Calculated properties

crystal & method & shortest distance across [Å] & interface dipole [eV] \\
\hline
P63/mmc C(0001) on P-3m1 SnSe2(0001) & r2SCAN+rVV10 & 3.50 & -0.888 \\
fcc Cu(110) deposited on tetragonal CdGeAs₂(110), lattice match 2 & r2SCAN+rVV10 & 2.31 & -0.116 \\